First-principles data

Cd3ZnS3Te in P3m1, +1% uniaxial strain along [11-20] / DFT-HSE06 / computed bandgap energy: 0.62 eV